DFT results

Crystal; Space group; Case; Theory; Remark; Directional harmonic mean hole mass ⟨1/mh*⟩⁻¹ [mₑ]
ordered LiTa₀.₅Nb₀.₅O₃; R3; at 3 GPa; DFT (LDA); doubtful; 3.193